[LAK on r2SCAN geometries] InGaZnO4 (amorphous, low density, 5.53 g/cm³), Zn atom (bonded to 4 O; 2.80 Å from the defect) at an O vacancy holding two H (charge 0; as two H on metals; the missing O was bonded to 4 In; nearest metals In at 2.1 Å, In at 2.3 Å, In at 2.3 Å, In at 2.5 Å and Zn at 3.5 Å) (remark: such values missed their lab check; a learned potential made the glass; the structure isn't a minimum in HSE06): quadrupole coupling C_Q of ⁶⁷Zn = 11.9 MHz